F at the Σ5 (310)[001] symmetric tilt grain boundary in bcc Mo, one solute atom per 0.78 nm²
functional: RPBE
remark: the same calculation in r2SCAN missed its lab check
segregation energy from a substitutional site in bulk Mo (negative if bound) (most stable site): -2.11 eV